DFT results

InGaS2, sheet | LDA | effective mass of electrons: 0.21 m₀
ZrSn2S6 [C2/m] | rev-vdW-DF2 | effective mass of electrons: 0.72 m₀